fcc copper (110) surface beneath a thin melt-quenched layer of Cu2O, layer with 39 atoms nm⁻², mean of 2 structures, cell cross-section 108 Å² by r2SCAN (remark: a learned potential made the layer) -> average Cu-Cu bond length between deposited atoms and substrate atoms 2.64 Å, mean Cu–O bond distance across the interface between added atoms and substrate 2.00 Å